Computed values

With DFT-r2SCAN, we obtain for a Ga atom (bonded to 4 O; 3.60 Å from the defect) at interstitial H (charge -1; as a hydroxyl; nearest metals Ga at 2.4 Å, Ga at 2.5 Å, Ga at 2.6 Å, Ga at 2.6 Å and Ga at 2.9 Å) in amorphous Ga-Zn oxide (Ga:Zn = 5:1) (remark: such values missed their lab check; a learned potential made the glass; metals trap two of the electrons; includes a lasting rearrangement of the glass) a quadrupole coupling C_Q of ⁷¹Ga of 18.3 MHz and a field-gradient asymmetry η of 0.73. With LAK on r2SCAN geometries, we obtain for a Ga atom (bonded to 4 O at 1.82 to 1.88 Å) (the higher in coupling of 2 such) in non-crystalline In-Ga oxide of metal composition In:Ga = 1:5 (defect-free, melt-quenched sample 5) (remark: such values missed their lab check; a learned potential made the glass) a quadrupole coupling C_Q of ⁷¹Ga of 15.4 MHz. Calculations on a Ga atom (bonded to 5 O at 1.89 to 2.00 Å) in amorphous In-Ga-Zn-O (In:Ga:Zn = 10:1:1) (defect-free, melt-quenched sample 6) with r2SCAN with semicore states (remark: such values missed their lab check; a learned potential made the glass) yield a quadrupole coupling C_Q of ⁷¹Ga of 25.8 MHz. With DFT-r2SCAN, we obtain for a Ga atom (bonded to 4 O; 3.54 Å from the defect) at interstitial H (charge -1; as a hydroxyl; nearest metals Ga at 2.5 Å, Ga at 2.6 Å, In at 2.9 Å, In at 3.1 Å and Ga at 3.3 Å) in amorphous In-Ga oxide (In:Ga = 1:2) (remark: such values missed their lab check; a learned potential made the glass; it may ionize in a larger cell; metals trap two of the electrons, and in HSE06 such forms are almost never as stable as charge +1) a quadrupole coupling C_Q of ⁷¹Ga of 14.2 MHz and a field-gradient asymmetry η of 0.88. With DFT-r2SCAN, we obtain for a Ga atom (bonded to 4 O; 3.24 Å from the defect) at interstitial H (charge +1; as a hydroxyl; nearest metals Ga at 2.4 Å, Ga at 2.5 Å, Ga at 3.2 Å, Ga at 3.2 Å and In at 3.5 Å) in amorphous In-Ga-Zn-O (In:Ga:Zn = 2:3:1) (remark: such values missed their lab check; a learned potential made the glass; includes a lasting rearrangement of the glass) a quadrupole coupling C_Q of ⁷¹Ga of 22.0 MHz and a field-gradient asymmetry η of 0.39. With HSE06 on r2SCAN geometries, we obtain for a Ga atom (bonded to 5 O; 3.81 Å from the defect) at interstitial H (charge -1; as a hydroxyl; nearest metals Ga at 2.5 Å, In at 2.7 Å, In at 3.0 Å, Ga at 3.1 Å and Zn at 3.1 Å) in amorphous In-Ga-Zn oxide (In:Ga:Zn = 1:2:1) (remark: such values missed their lab check; a learned potential made the glass; it may ionize in a larger cell; metals trap two of the electrons, and in HSE06 such forms are almost never as stable as charge +1) a quadrupole coupling C_Q of ⁷¹Ga of 14.7 MHz. Calculations on a Ga atom (bonded to 4 O and 1 H; to 4 O without the defect; 1.94 Å from the defect) at an O vacancy with two H 3.4 and 5.8 Å away (charge +2; as one H on metal and a hydroxyl; the missing O was bonded to 2 Ga and 1 Zn; the metals nearest to the vacant site are Ga at 1.7 Å, Ga at 2.0 Å, Zn at 2.2 Å, Ga at 3.3 Å and Zn at 3.4 Å) in amorphous Ga-Zn oxide (Ga:Zn = 2:1) with HSE06 on r2SCAN geometries (remark: such values missed their lab check; a learned potential made the glass; includes a lasting rearrangement of the glass; the sign means little, as η is near 1) yield a quadrupole coupling C_Q of ⁷¹Ga of 14.7 MHz. With HSE06 on r2SCAN geometries, we obtain for a Ga atom (bonded to 4 O; 3.29 Å from the defect) at interstitial H (charge +1; as a hydroxyl; nearest metals Ga at 2.3 Å, Ga at 2.6 Å, In at 2.7 Å, Zn at 3.0 Å and Ga at 3.2 Å) in amorphous In-Ga-Zn-O (In:Ga:Zn = 1:4:1) (remark: such values missed their lab check; a learned potential made the glass) a quadrupole coupling C_Q of ⁷¹Ga of -13.0 MHz. With DFT-r2SCAN, we obtain for a Ga atom (bonded to 5 O; 2.66 Å from the defect) at interstitial H (charge -1; as a hydroxyl; nearest metals Zn at 2.4 Å, Zn at 2.5 Å, Ga at 2.6 Å, Ga at 2.7 Å and Zn at 2.7 Å) in amorphous Ga-Zn oxide (Ga:Zn = 1:1) (remark: such values missed their lab check; a learned potential made the glass; metals trap two of the electrons; includes a lasting rearrangement of the glass) a quadrupole coupling C_Q of ⁷¹Ga of 11.9 MHz and a field-gradient asymmetry η of 0.16. Calculations on a Ga atom (bonded to 4 O; 3.36 Å from the defect) at interstitial H (charge -1; as a hydroxyl; nearest metals Ga at 2.5 Å, Ga at 2.5 Å, Ga at 2.7 Å, Ga at 2.9 Å and Ga at 3.1 Å) in amorphous Ga2O3 with HSE06 on r2SCAN geometries (remark: such values missed their lab check; a learned potential made the glass; metals trap two of the electrons) yield a quadrupole coupling C_Q of ⁷¹Ga of 19.2 MHz. With LAK on r2SCAN geometries, we obtain for a Ga atom (bonded to 4 O; to 5 O without the defect; 3.21 Å from the defect) at an O vacancy (charge +2; the missing O was bonded to 2 In, 1 Ga and 1 Zn; nearest metals Zn at 2.2 Å, In at 2.3 Å, In at 2.3 Å, Ga at 2.9 Å and Ga at 3.2 Å) in amorphous In-Ga-Zn-O (In:Ga:Zn = 1:3:2) (remark: such values missed their lab check; a learned potential made the glass) a quadrupole coupling C_Q of ⁷¹Ga of 12.2 MHz. With DFT-r2SCAN, we obtain for a Ga atom (bonded to 4 O; 3.89 Å from the defect) at an O vacancy holding two H (charge +2; as one H on metal and a hydroxyl; the missing O was bonded to 3 In and 1 Ga; nearest metals In at 2.0 Å, In at 2.2 Å, Ga at 2.4 Å, In at 2.8 Å and In at 3.8 Å) in non-crystalline In-Ga oxide of metal composition In:Ga = 1:1 (remark: such values missed their lab check; a learned potential made the glass) a quadrupole coupling C_Q of ⁷¹Ga of -27.6 MHz and a field-gradient asymmetry η of 0.65. With HSE06 on r2SCAN geometries, we obtain for a Ga atom (bonded to 6 O; 3.89 Å from the defect) at interstitial H (charge -1; as H on metal; nearest metals In at 1.9 Å, In at 2.0 Å, In at 2.3 Å, Ga at 3.2 Å and In at 3.3 Å) in amorphous In-Ga oxide (In:Ga = 2:1) (remark: such values missed their lab check; a learned potential made the glass; usually not the lowest form at this charge) a quadrupole coupling C_Q of ⁷¹Ga of -22.5 MHz.